Crystal  Symmetry  Case  Theory  Remark  Result
cubic MgMo2O4  Fd-3m, cubic  temperature: 300, mass of: Mg, mass: 40.1  Boltzmann equation in r²SCAN+U, with Mg's mass set to 40.1  without scattering by spins  lattice thermal conductivity along b at 300 K by the Boltzmann equation in r2SCAN+U, with one element's mass changed 31.47 W/(m K); lattice thermal conductivity along c at 300 K by the Boltzmann equation in r2SCAN+U, with one element's mass changed 31.47 W/(m K)
orthorhombic vanadium monoxide (VO)  Pmmn, orthorhombic  temperature: 300, grain: 20, mass of: V, mass: 24.3  Boltzmann equation in r²SCAN+U, with V's mass set to 24.3  without scattering by spins  lattice thermal conductivity along b at 300 K by the Boltzmann equation in r2SCAN+U, with one element's mass changed 103.80 W/(m K); lattice thermal conductivity along c at 300 K by the Boltzmann equation in r2SCAN+U, with one element's mass changed 92.72 W/(m K); mean lattice thermal conductivity in grains of 20 nm at 300 K by the Boltzmann equation in r2SCAN+U, with one element's mass changed 30.46 W/(m K)
rhombohedral GdCuO2  R-3m, rhombohedral  temperature: 300, mass of: Gd, mass: 55.9  Boltzmann equation in r²SCAN+U, with Gd's mass set to 55.9  without scattering by spins  lattice thermal conductivity along b at 300 K by the Boltzmann equation in r2SCAN+U, with one element's mass changed 17.41 W/(m K); lattice thermal conductivity along c at 300 K by the Boltzmann equation in r2SCAN+U, with one element's mass changed 22.72 W/(m K)